{"compound": "gaseous Fe(acac)3", "system": "name: tris(acetylacetonato)iron", "method": "G0W0@ωB97X-D3(BJ)//ωB97X-D3(BJ)", "remark": "not checked against measurements", "binding energy of occupied level 37 (counted from the highest, with levels of like energy grouped) [eV]": 17.0, "binding energy of occupied level 38 (counted from the highest, with levels of like energy grouped) [eV]": 17.4, "binding energy of occupied level 39 (counted from the highest, with levels of like energy grouped) [eV]": 18.1, "binding energy of occupied level 40 (counted from the highest, with levels of like energy grouped) [eV]": 19.0, "binding energy of occupied level 41 (counted from the highest, with levels of like energy grouped) [eV]": 19.0, "binding energy of occupied level 42 (counted from the highest, with levels of like energy grouped) [eV]": 22.4}